Calculated properties

compound	space group	system	functional	ΔE vs. the undeformed cell [meV/atom]	uniaxial stress σ (positive in tension) [GPa]
InGa$_2$AlO$_6$	R3, rhombohedral	-1.5% uniaxial strain along [1-100]	PBEsol	2.005	-4.020